Computed values

| compound | symmetry | case | functional | DOS within ~0.4 eV of EF [states/eV per atom] |
|---|---|---|---|---|
| Zn8Hf3Sc | #156 | - | rev-vdW-DF2 | 0.880 |
| GaSn6Ge8C3 | #1 | middle pair | hybrid DFT (HSE06) | 0.092 |